Calculated properties

Si₂Cl₆ adsorbed on the N(CH₃)₂-precovered Si-terminated Mo₃Si(110) surface (3.0 N(CH₃)₂/nm²), surface cell area 1.35 nm² | RPBE//rev-vdW-DF2 (remark: the same calculation in rev-vdW-DF2 missed its lab check on clean surfaces; it binds differently on the clean surface) | change in adsorption energy from the clean surface (positive if weaker) -0.64 eV
interstitial H near the interface of Al2O3 on 4H-SiC(0001), 0.2 Å into the amorphous Al2O3 from interface 2, the C face, (000-1), of 4H-SiC against Al2O3, bonded to 1 C at charge +1, bonded to 1 C at charge -1 | DFT-HSE06 (remark: one site in one model; includes a wider rearrangement of the stack; not converged with the cell's size; this method missed its lab check) | transition level above valence band of 4H-SiC (+1/-1) 0.58 eV | transition level below conduction band of 4H-SiC (+1/-1) 2.56 eV | transition level above valence band of amorphous Al2O3 (+1/-1) 3.00 eV | transition level below conduction band of amorphous Al2O3 (+1/-1) 2.43 eV